Calculated properties

- C18H12P4 [P-1, triclinic], at 2 GPa: rVV10 mh* (harmonic average over directions) 0.545 mₑ
- ferric orthophosphate [C2, monoclinic]: DFT-PBEsol (remark: doubtful) mh* (harmonic average over directions) 4.005 mₑ
- C20H17N3O3 [P1, triclinic], at 4 GPa: DFT (LDA) (remark: doubtful) mh* (harmonic average over directions) 5.258 mₑ
- AlLiSiGeO6 [P2, monoclinic], +1% (010) biaxial strain: DFT-r2SCAN mh* (harmonic average over directions) 2.489 mₑ, strain energy 0.913 meV atom⁻¹, avg. in-plane stress (+ = tension) 1.183 GPa
- BaCa3O12 [C2]: DFT-r2SCAN mh* (harmonic average over directions) 2.586 mₑ, median energy of optical excitations 10.54 eV
- RnF3 [P2_1/c, monoclinic]: r2SCAN+D3(BJ) (remark: doubtful) mh* (harmonic average over directions) 3.463 mₑ
- M-type LuTaO4 [C2/c], +1% biaxial strain in the (001) plane: DFT-PBEsol mh* (harmonic average over directions) 1.805 mₑ, strain energy 1.682 meV atom⁻¹, avg. in-plane stress (+ = tension) 2.542 GPa
- C6Br6 [P2_1/c, monoclinic], +1.5% (100) biaxial strain: r2SCAN+D3(BJ)-ATM+SOC mh* (harmonic average over directions) 2.344 mₑ
- ScGeBiTe4, sheet, +1.5% biaxial strain in its plane: DFT-r2SCAN mh* (harmonic average over directions) 0.549 mₑ, strain energy 3.184 meV atom⁻¹, average in-plane stress (tensile positive) 1.598 N/m
- GaSF [P3m1], at 0.5 GPa: AK13 (remark: doubtful) mh* (harmonic average over directions) 2.414 mₑ
- Al2In4P3As3 [P3m1, trigonal]: GAM mh* (harmonic average over directions) 0.139 mₑ, G_VRH 34.38 GPa, Young's modulus (Voigt–Reuss–Hill average) 85.35 GPa, elastic tensor component C11 106.2 GPa, elastic tensor component C12 32.30 GPa
- C6H14P4O4Te2 [P-1, triclinic], (001) biaxial strain, ε∥ = +2.4%, ε⊥ = 0: r2SCAN+D3(BJ) (remark: doubtful) mh* (harmonic average over directions) 2.729 mₑ
- ordered GeSe0.75Te0.25 [Pm, monoclinic], uniaxial strain ∥ [010]: +0.8%: rev-vdW-DF2 mh* (harmonic average over directions) 0.346 mₑ, strain energy 0.241 meV atom⁻¹, uniaxial stress (+ tensile, − compressive) 0.371 GPa
- BiMgKI6 [P312, trigonal]: PBEsol+D3(BJ) mh* (harmonic average over directions) 2.481 mₑ
- V2MnBaK2O8 [P-3m1, trigonal], (11-20) biaxial strain, ε∥ = +2%, ε⊥ = 0: DFT-PBEsol (remark: doubtful) mh* (harmonic average over directions) 7.090 mₑ
- SrHOF [P63mc], +1.5% shear strain between [1-100] and [11-20]: DFT-PBEsol (remark: doubtful) mh* (harmonic average over directions) 6.224 mₑ
- Bi4Lu2O9 [C2/m, monoclinic]: DFT-PBEsol (remark: doubtful) mh* (harmonic average over directions) 2.895 mₑ
- MgCl2, sheet, -0.5% biaxial strain in its plane: DFT (LDA) mh* (harmonic average over directions) 0.827 mₑ, strain energy 0.483 meV atom⁻¹, average in-plane stress (tensile positive) -0.275 N/m
- InCd2SbO6 [R3, rhombohedral]: r2SCAN+D3(BJ) mh* (harmonic average over directions) 2.336 mₑ
- ZrHf2Ba2O8 [C2/m, monoclinic]: DFT-PBEsol (remark: doubtful) mh* (harmonic average over directions) 2.868 mₑ
- cotunnite (plumbous chloride) [Pnma, orthorhombic], shear strain of +2.25% between the [010] and [100] directions: DFT (LDA) mh* (harmonic average over directions) 2.037 mₑ
- Sn2YLaSb2O12 [P31m, trigonal], (0001) biaxial strain, ε∥ = +2.25%, ε⊥ = 0: DFT-r2SCAN (remark: doubtful) mh* (harmonic average over directions) 3.436 mₑ
- MgZn3TeSe3 [Cm]: DFT-PBEsol mh* (harmonic average over directions) 0.302 mₑ
- dipotassium pentaselenide [C2/m, monoclinic]: MGGAC mh* (harmonic average over directions) 0.569 mₑ
- double perovskite YBa2SbO6, shear strain of +6.75% between the [110] and [001] directions: DFT-r2SCAN (remark: doubtful) mh* (harmonic average over directions) 1.461 mₑ
- yttrium orthoniobate [P-4m2, tetragonal]: DFT-PBEsol mh* (harmonic average over directions) 1.368 mₑ
- Pb4SrTe2Se3 [Cm, monoclinic]: DFT-r2SCAN (remark: doubtful) mh* (harmonic average over directions) 0.412 mₑ
- TlLi2BiCl6 [R-3], at 1 GPa: DFT-r2SCAN mh* (harmonic average over directions) 0.739 mₑ
- ZrTeFI [R3m]: DFT (LDA) mh* (harmonic average over directions) 0.774 mₑ
- ordered Cs2Rb2Zn0.5Hg0.5Bi2 [C2/m, monoclinic], at 1 GPa: WC (remark: doubtful) mh* (harmonic average over directions) 1.040 mₑ
- Pt2HfS6 [C2/m, monoclinic]: r2SCAN+rVV10 mh* (harmonic average over directions) 1.750 mₑ
- MnPb4Se2Te3 [I4mm, tetragonal]: DFT-PBEsol (remark: not the ground state; doubtful: the gap is so narrow that the bands may be inverted) mh* (harmonic average over directions) 0.334 mₑ